When Au_Ni (next to 2 Co, 3 Ni and 6 Si) in orthorhombic Co3Ni3Si4 (space group Pmm2) (site fraction 1/12) is calculated with rMS-RPBEl, the density of states within about 0.4 eV of the Fermi level is 0.566 states/eV per atom, the spin polarisation near the Fermi level is -15.30 %, the net spin moment of the cell is 9.267 μB and the largest spin moment on one atom is 1.206 μB.

When La_K^{0} (site 2 of 2) in rhombohedral I6K2LaRb (space group R3) (30-atom cell, chemical potentials of the pure elements) is calculated with HSE06 (remark: doubtful: it includes the strain energy of another functional's geometry), the formation energy is 1.61 eV.